Calculated properties

Crystal  Case  Theory  Remark  σxx of the identically strained bulk (x ∥ 2.98 Å in-plane lattice vector, tensile > 0) [GPa]  Transverse in-plane stress in an equally strained bulk crystal (⊥ to the cell's 2.98 Å side, tension taken as positive) [GPa]  abs(σxy) of the bulk at equal strain (x ∥ 2.98 Å cell edge, xy = film plane) [GPa]  Diagonal component of the surface stress tensor along the 2.98 Å cell edge (tension positive) [N/m]  Surface stress τ transverse to the 2.98 Å unit-cell edge (τ > 0 tensile) [N/m]  Absolute shear surface stress along the 2.98 Å lattice vector [N/m]
a free-standing (-201) film of 6 cation layers cut from β (C2/m) Ga2O3  indexed on a 12.2 × 3.0 × 5.8 Å cell, at -2% biaxial strain, bare  r2SCAN+rVV10  not checked against measurements  -8.33  -5.81  0.01  -2.76  -3.08  0.01